Calculated properties

Compound & System & Method & Remark & (+2/+1) charge transition level above the VBM of amorphous In2O3 [eV] \\
\hline
near-interface O vacancy with added NH, for a-HfO2 on a-In2O3 & 5.4 Å deep in a-HfO2, measured from interface 1 & HSE06 hybrid DFT & one site in one model; a metastable level; the passivant doesn't stay bonded at the defect; the defect moves or rebonds away from this site; a nearby site is lower; a lower state of another sort isn't counted; includes a wider rearrangement of the stack; this method missed its lab check & 1.98 \\